Calculated properties

C_O defect near the interface between amorphous SiO₂ and the amorphous InGaZnO₄ beneath it, within non-crystalline SiO₂, 1.2 Å from interface no. 1; DFT-HSE06 (remark: one site in one model; one charge is only metastable; includes a wider rearrangement of the stack; this method missed its lab check); +2/+1 trap level above the valence band edge of amorphous InGaZnO₄: 4.35 eV; +2/-1 trap level above the valence band edge of amorphous InGaZnO₄: 3.09 eV